Calculated properties

| Compound | Space group | System | Method | Result |
|---|---|---|---|---|
| In<sub>3</sub>Pb | Cmmm, No. 65 | - | PBEsol | density 8.550 g/cm³; mean distance to the nearest neighbour 3.268 Å; lattice constant a 4.614 Å; lattice constant b 4.926 Å; lattice constant c 9.426 Å; mean distance from the Pb site to its 12 nearest neighbours 3.401 Å |
| sodium lutetium sulfide | R-3m, No. 166 | +1.2% shear strain between [1-100] and [11-20] | PBEsol+D3 | hole mass (harmonic mean over directions) 0.549 m_e; energy relative to the unstrained cell 0.226 meV/atom; shear stress 0.578 GPa |